Simulation summary

When hole transport in bismuth diselenide (C2/m) is calculated with HSE06 + SOC, the highest power factor over relaxation time (300 K) is 11 ×10¹⁰ W/(m K² s), the highest power factor over relaxation time (600 K) is 31 ×10¹⁰ W/(m K² s) and the highest power factor over relaxation time (900 K) is 50 ×10¹⁰ W/(m K² s). We ran r²SCAN on Hf7TiO16 (P-1) (at 300 K) and found that its lattice thermal conductivity (a) is 6.1 W/(m K), its lattice thermal conductivity (b) is 5.4 W/(m K) and its lattice thermal conductivity (c) is 5.2 W/(m K). We ran r2SCAN and r2SCAN+rVV10 on In$_{2}$S$_{2}$Te$_{2}$Zn (P1) (remark: signs depend on the cell's orientation) and found that its electrons' part of the Pockels coefficient (r63) is -3.87 pm/V, its electrons' part of the Pockels coefficient (r52) is -3.79 pm/V, its electrons' part of the Pockels coefficient (r41) is -3.50 pm/V, its electrons' part of the Pockels coefficient (r43) is 1.04 pm/V, its electrons' part of the Pockels coefficient (r32) is 1.03 pm/V and its electrons' part of the Pockels coefficient (r33) is 0.93 pm/V. When Ta (Im-3m) (at 300 K) is calculated with r²SCAN, the cubic forces at classical thermal displacements percent of harmonic is 12, the four phonon percent of heat carrying phonons scattering is 22 and the tunnelling percent of conductivity is 0.00. When Cu2SO4 (Fddd) is calculated with r2SCAN+rVV10, the vibrational free energy (50 K) is 79 meV/atom, the vibrational free energy (100 K) is 76 meV/atom, the vibrational free energy (200 K) is 63 meV/atom, the vibrational free energy (298 K) is 43 meV/atom, the vibrational free energy (600 K) is -52 meV/atom and the vibrational free energy (1000 K) is -231 meV/atom. We ran r²SCAN on CuInSSe (Cc) (T = 300 K) and found that its frequency below which heat is carried (50%) is 28 cm-1 and its frequency below which heat is carried (90%) is 53 cm-1. We ran HSE06 + SOC on barium gallium tin phosphide (Ba2GaSnP) (P21/m) and found that its undoped Seebeck coefficient (300 K) is 153 μV/K, its undoped Seebeck coefficient (600 K) is 85 μV/K and its undoped Seebeck coefficient (900 K) is 58 μV/K. When Lu$_{2}$O$_{5}$Ti (Pnma) is calculated with r²SCAN, the isochoric specific heat at 298 K is 0.321 J/(g K). When Ca$_{3}$Ga$_{2}$O$_{12}$SiSn$_{2}$ (I4$_{1}$/acd) (T = 600 K) is calculated with r²SCAN, the median free path (heat carriers) is 25 nm, the median speed (heat carriers) is 3.5 km/s and the median lifetime (heat carriers) is 5.9 ps. When CoIn$_{5}$La (P4/mmm) is calculated with r²SCAN, the mean linear thermal expansion (100 K) is 14.4 ppm/K, the mean linear thermal expansion (200 K) is 17.1 ppm/K, the mean linear thermal expansion (300 K) is 17.7 ppm/K, the mean linear thermal expansion (400 K) is 18.0 ppm/K, the mean linear thermal expansion (500 K) is 18.2 ppm/K and the mean linear thermal expansion (700 K) is 18.5 ppm/K. We ran r²SCAN on Ba2ScO3F (I4mm) and found that its highest polar longitudinal frequency is 601 cm-1. We ran HSE06 + SOC on hole transport in As$_{4}$IKO$_{6}$ (P6/mmm) and found that its highest power factor over relaxation time (300 K) is 16 ×10¹⁰ W/(m K² s), its highest power factor over relaxation time (600 K) is 32 ×10¹⁰ W/(m K² s) and its highest power factor over relaxation time (900 K) is 41 ×10¹⁰ W/(m K² s). We ran r²SCAN on CSi$_{7}$ (P$\bar{4}$3m) (T = 300 K) and found that its median free path (heat carriers) is 250 nm, its median speed (heat carriers) is 4.7 km/s and its median lifetime (heat carriers) is 45 ps. When AgBa$_{2}$CuF$_{2}$S$_{2}$ (P$\bar{4}$m2) is calculated with r²SCAN (remark: signs depend on the cell's orientation), the second-harmonic coefficient (d31) is 0.52 pm/V. We ran r²SCAN on CuMg$_{2}$ (Fddd) (remark: without LO-TO splitting) and found that its top optical phonon is 273 cm-1. We ran r²SCAN on AgInSiS4 (I-4) (at 600 K) and found that its lattice thermal conductivity is 0.85 W/(m K), its isotopically pure lattice thermal conductivity is 0.86 W/(m K), its lattice thermal conductivity in 100 nm grains is 0.65 W/(m K), its lattice thermal diffusivity is 0.52 mm²/s, its isochoric heat capacity is 1.65 MJ/(m³ K) and its heat capacity weighted anharmonic linewidth percent of frequency is 6.7. When In2TeS2 (I41md) is calculated with r2SCAN+rVV10 and r2SCAN, the largest longitudinal e is 0.20 C/m², the largest longitudinal d is 8.4 pC/N, the largest shear d is 11.9 pC/N, the size of hydrostatic d is 1.2 pC/N, the largest longitudinal g is 127 mV m/N and the largest thickness coupling k2 is 1.7 %. We ran r²SCAN on Lu$_{5}$O$_{12}$Ru$_{2}$ (C2/m) and found that its mean phonon frequency (Lu) is 135 cm-1, its mean phonon frequency (Ru) is 278 cm-1 and its mean phonon frequency (O) is 439 cm-1. When α-zirconium (P6$_{3}$/mmc) is calculated with r²SCAN, the highest mode slope is 4.8 cm-1/GPa, the highest mode Gruneisen parameter is 3.30, the least Gruneisen parameter of modes from 50 cm-1 is -0.9 and the bulk modulus is 96 GPa. In experiments on it, the bulk modulus is 89.8 GPa. When Rb2KNiF6 (I4/mmm) is calculated with HSE06, the electronic permittivity is 2.21, the refractive index is 1.49, the birefringence is 0.021, the reflectance below the gap is 0.038 and the electronic polarisability is 11.4 Å³ per formula unit. When elpasolite F$_{6}$FeNaRb$_{2}$ (T = 300 K) is calculated with r2SCAN+U, the frequency below which heat is carried (50%) is 48 cm-1 and the frequency below which heat is carried (90%) is 170 cm-1. We ran r²SCAN on As$_{3}$PSi$_{2}$Zn$_{2}$ (C2) (remark: signs depend on the cell's orientation) and found that its Pockels coefficient (r52) is 1.51 pm/V and its Pockels coefficient (r22) is -0.04 pm/V. We ran r²SCAN on Ba3Bi2O6 (I4/mmm) and found that its energy above hull is 42 meV/atom, its cohesive energy is 4.70 eV/atom, its density is 7.23 g/cm³ and its formation energy with spin-orbit coupling is -2.106 eV/atom. We ran r2SCAN+U on HfO$_{6}$V$_{2}$ (C2/m) (remark: without LO-TO splitting) and found that its top optical phonon is 971 cm-1.